DFT results

Q: What does SevenNet-0 (machine-learned potential) give for O4 S1 Te1 (Ima2)?
A: The formation energy is -1.10 eV per atom.